Simulation summary

Formula  System  Method  Average effective coordination number of Be  Mean bond length at Be sites [Å]  Average effective coordination number of Zr  Mean bond length at Zr sites [Å]  Average effective coordination number of O  Mean bond length at O sites [Å]
beryllium-doped ZrO2 in the polar Pca2_1 phase, Be on 3.12% of cation sites with compensating V_O on 1.56% of O sites  epitaxial constraint: polar phase (111), biaxial strain +2%, orientation of lowest energy for this phase, 1 SQS, Zr31BeO63  r2SCAN+rVV10  3.0  1.560  6.5  2.144  3.2  2.119